Compound, Theory, Remark, Bond dissociation energy at 298 K (as an enthalpy) [kJ/mol], "Reaction Gibbs energy, ΔrG, at T = 298 K and p = 1 bar [kJ/mol]", "Reaction Gibbs energy, ΔrG, at T = 500 K and p = 1 bar [kJ/mol]", "Reaction Gibbs energy, ΔrG, at T = 700 K and p = 1 bar [kJ/mol]"
gas-phase reaction TeMe(NiPr2) → TeMe + NiPr2, ωB97M-V//PBE0-D3(BJ), not checked against measurements; spin-orbit coupling is treated only roughly, 163.0, 109, 71, 33